Crystal  Space group  Case  Functional  Theoretical band gap Eg [eV]  experiment
beta-KSiH3  Pnma  -  DFT-HSE06  2.84  -
Ba3PbPo3Te  Pm-3m  -  HSE06 with spin-orbit coupling  0.00  -
Ni(NH2SO3)2·4H2O  P-1  -  DFT-HSE06  5.92  -
tetragonal LiBe4P3  I-4m2  -  DFT-HSE06  1.39  -
Cs8TeSe3  I4/mmm  -  DFT-HSE06  2.59  -
rhombohedral Pb2SbI  R-3m  -  r2SCAN+rVV10  0.09  -
rhombohedral Mg3RuO6  R-3  -  DFT-r2SCAN  0.00  -
orthorhombic MnVO3  Cmcm  -  r2SCAN+U  2.17  -
Cd2SnGeP4  I-4  -  DFT-HSE06  1.40  -
tetragonal K3RuO3  P42/mnm  -  DFT-HSE06  3.11  -
BiPaNpO6  P3m1  -  DFT-HSE06  3.06  -
orthorhombic BaAlRhO4  Pmmn  -  DFT-r2SCAN  2.09  -
monoclinic Y2NiSiO6  C2/c  -  r2SCAN+U  3.47  -
CaHgGe  Pnma  -  r2SCAN+rVV10  0.00  -
monoclinic MgB2O3F2  P21  -  DFT-HSE06  8.95  -
tetragonal Ge2MoO6  I41md  -  r2SCAN+U  1.25  -
Zn3(PO4)2  Cmce  -  DFT-HSE06  5.25  -
rhombohedral Sr3(AsO4)2  R-3m  -  DFT-HSE06  6.23  -
rock-salt CoO  -  -  DFT-HSE06  3.60  -
NiOs2O6  P42/mnm  -  DFT-r2SCAN  0.00  -
needle-like SrHfSe3  Pnma  -  r2SCANh  1.09  -
monoclinic Cs4WS5  P21  -  DFT-r2SCAN  0.80  -
LiLuO2  R-3m  -  DD-RSH-CAM with spin-orbit coupling  7.78  -
Cs2KMg3P3  P4/nmm  -  DFT-HSE06  2.02  -
orthorhombic Cs5BaMg6Mn6Bi12  Pmm2  -  DFT-r2SCAN  0.00  -
monoclinic Ge2ON2  C2/m  -  DFT-r2SCAN  1.37  -
LaTiCuSi  Pmmm  no spin  DFT-r2SCAN  0.00  -
hexagonal GaSi3N5  P63/mmc  -  DFT-r2SCAN  1.49  -
CrB-type YGe  -  -  DFT-r2SCAN  0.00  band gap 0 eV (metallic, no gap)
tetragonal BaSr2Tc3O9  I4/mmm  -  DFT-HSE06  2.88  -
trigonal Ni4Co3V9B18N18Cl32  P3m1  -  DFT-HSE06  2.29  -
Zn4P2S  P43212  -  DFT-HSE06  1.99  -